formula; symmetry; theory; result
Fe2Al3Si3; P21/c; DFT (r2SCAN); "rms atomic displacement of iron per Cartesian direction at 0 K 0.036 Å; rms atomic displacement of aluminum per Cartesian direction at 0 K 0.052 Å; rms atomic displacement of silicon per Cartesian direction at 0 K 0.049 Å"
NiMoF₆; R3̄; r2SCAN+U; "rms atomic displacement of nickel per Cartesian direction at 0 K 0.041 Å; rms atomic displacement of molybdenum per Cartesian direction at 0 K 0.035 Å; rms atomic displacement of fluorine per Cartesian direction at 0 K 0.065 Å"
strontium molybdate(VI); P2₁/c; DFT (r2SCAN); "rms atomic displacement of strontium per Cartesian direction at 0 K 0.044 Å; rms atomic displacement of molybdenum per Cartesian direction at 0 K 0.038 Å; rms atomic displacement of oxygen per Cartesian direction at 0 K 0.068 Å"
Ba₂WS₅; I4mm; r2SCAN+rVV10; "rms atomic displacement of barium per Cartesian direction at 0 K 0.043 Å; rms atomic displacement of tungsten per Cartesian direction at 0 K 0.035 Å; rms atomic displacement of sulfur per Cartesian direction at 0 K 0.057 Å"
ErS₂; P2₁/c; DFT (r2SCAN); "rms atomic displacement of erbium per Cartesian direction at 0 K 0.034 Å; rms atomic displacement of sulfur per Cartesian direction at 0 K 0.050 Å"
Rb₂CuCl₃; Pnma; r2SCAN+rVV10; "rms atomic displacement of rubidium per Cartesian direction at 0 K 0.053 Å; rms atomic displacement of copper per Cartesian direction at 0 K 0.061 Å; rms atomic displacement of chlorine per Cartesian direction at 0 K 0.062 Å"
La₃SbN₂; Pmmn; DFT (r2SCAN); "rms atomic displacement of lanthanum per Cartesian direction at 0 K 0.037 Å; rms atomic displacement of antimony per Cartesian direction at 0 K 0.041 Å; rms atomic displacement of nitrogen per Cartesian direction at 0 K 0.062 Å"
Ca3Sc2Ge3O12; Ia-3d; DFT (r2SCAN); "rms atomic displacement of calcium per Cartesian direction at 0 K 0.047 Å; rms atomic displacement of scandium per Cartesian direction at 0 K 0.040 Å; rms atomic displacement of germanium per Cartesian direction at 0 K 0.034 Å; rms atomic displacement of oxygen per Cartesian direction at 0 K 0.055 Å"
KErS₂; R3̄m; r2SCAN+rVV10; "rms atomic displacement of potassium per Cartesian direction at 0 K 0.059 Å; rms atomic displacement of erbium per Cartesian direction at 0 K 0.034 Å; rms atomic displacement of sulfur per Cartesian direction at 0 K 0.051 Å"
CaNbO₃; Pnma; DFT (r2SCAN); "rms atomic displacement of calcium per Cartesian direction at 0 K 0.051 Å; rms atomic displacement of niobium per Cartesian direction at 0 K 0.031 Å; rms atomic displacement of oxygen per Cartesian direction at 0 K 0.057 Å"
V2O3(OH)2; C2/m; r2SCAN+U+rVV10; "rms atomic displacement of vanadium per Cartesian direction at 0 K 0.042 Å; rms atomic displacement of oxygen per Cartesian direction at 0 K 0.057 Å; rms atomic displacement of hydrogen per Cartesian direction at 0 K 0.128 Å"
LaIr₂B₂C; I4/mmm; DFT (r2SCAN); "rms atomic displacement of lanthanum per Cartesian direction at 0 K 0.034 Å; rms atomic displacement of iridium per Cartesian direction at 0 K 0.027 Å; rms atomic displacement of boron per Cartesian direction at 0 K 0.058 Å; rms atomic displacement of carbon per Cartesian direction at 0 K 0.056 Å"
Dy₂NiMnO₆ double perovskite; -; r2SCAN+U; "rms atomic displacement of dysprosium per Cartesian direction at 0 K 0.030 Å; rms atomic displacement of nickel per Cartesian direction at 0 K 0.037 Å; rms atomic displacement of manganese per Cartesian direction at 0 K 0.033 Å; rms atomic displacement of oxygen per Cartesian direction at 0 K 0.053 Å"
SrGeN₂; C2/c; DFT (r2SCAN); "rms atomic displacement of strontium per Cartesian direction at 0 K 0.042 Å; rms atomic displacement of germanium per Cartesian direction at 0 K 0.033 Å; rms atomic displacement of nitrogen per Cartesian direction at 0 K 0.055 Å"
Ag3SnP7; P21/m; DFT (r2SCAN); "rms atomic displacement of silver per Cartesian direction at 0 K 0.044 Å; rms atomic displacement of tin per Cartesian direction at 0 K 0.038 Å; rms atomic displacement of phosphorus per Cartesian direction at 0 K 0.048 Å"
cubic Laves phase SrRh₂; -; DFT (r2SCAN); "rms atomic displacement of strontium per Cartesian direction at 0 K 0.041 Å; rms atomic displacement of rhodium per Cartesian direction at 0 K 0.039 Å"
GaMoO4; I41md; r2SCAN+U; "rms atomic displacement of gallium per Cartesian direction at 0 K 0.036 Å; rms atomic displacement of molybdenum per Cartesian direction at 0 K 0.031 Å; rms atomic displacement of oxygen per Cartesian direction at 0 K 0.053 Å"
MgScGaO₄; Imma; DFT (r2SCAN); "rms atomic displacement of magnesium per Cartesian direction at 0 K 0.049 Å; rms atomic displacement of scandium per Cartesian direction at 0 K 0.039 Å; rms atomic displacement of gallium per Cartesian direction at 0 K 0.035 Å; rms atomic displacement of oxygen per Cartesian direction at 0 K 0.051 Å"
CoSi(BO₃)₂; R3̄; r2SCAN+U; "rms atomic displacement of cobalt per Cartesian direction at 0 K 0.039 Å; rms atomic displacement of silicon per Cartesian direction at 0 K 0.039 Å; rms atomic displacement of boron per Cartesian direction at 0 K 0.049 Å; rms atomic displacement of oxygen per Cartesian direction at 0 K 0.048 Å"
Heusler Rh2CuSn; Fm-3m; DFT (r2SCAN); "rms atomic displacement of rhodium per Cartesian direction at 0 K 0.035 Å; rms atomic displacement of copper per Cartesian direction at 0 K 0.042 Å; rms atomic displacement of tin per Cartesian direction at 0 K 0.033 Å"
Ba₄PtTi₂O₁₀; Cmce; DFT (r2SCAN); "rms atomic displacement of barium per Cartesian direction at 0 K 0.038 Å; rms atomic displacement of platinum per Cartesian direction at 0 K 0.027 Å; rms atomic displacement of titanium per Cartesian direction at 0 K 0.038 Å; rms atomic displacement of oxygen per Cartesian direction at 0 K 0.060 Å"
ZrW2; Fd-3m; DFT (r2SCAN); "rms atomic displacement of zirconium per Cartesian direction at 0 K 0.034 Å; rms atomic displacement of tungsten per Cartesian direction at 0 K 0.026 Å"
ZnZrF6; R-3; DFT (r2SCAN); "rms atomic displacement of zinc per Cartesian direction at 0 K 0.043 Å; rms atomic displacement of zirconium per Cartesian direction at 0 K 0.037 Å; rms atomic displacement of fluorine per Cartesian direction at 0 K 0.070 Å"
ordered Ga₀.₈₇₅Al₀.₁₂₅Sb; F4̄3m; r2SCAN+rVV10; "rms atomic displacement of gallium per Cartesian direction at 0 K 0.045 Å; rms atomic displacement of aluminum per Cartesian direction at 0 K 0.054 Å; rms atomic displacement of antimony per Cartesian direction at 0 K 0.039 Å"